Computed values

Calculations on an H atom (neighbours Zn at 1.67 Å (which has 4 O), Zn at 1.71 Å (4 O); nearest O at 2.46 and 2.60 Å) at interstitial H (charge -1; as H on metal; nearest metals Zn at 1.7 Å, Zn at 1.7 Å, Zn at 2.4 Å, Zn at 2.5 Å and Zn at 3.0 Å) in amorphous InGaZnO4 (cooled at 270 K/ps) with HSE06 on r²SCAN geometries (remark: such values missed their lab check, which had only other elements; a learned potential made the glass; usually not the lowest form at this charge; the sign means little, as η is near 1) yield a ²H C_Q of -0.037 MHz and an asymmetry ηQ of the quadrupole coupling tensor of 0.91.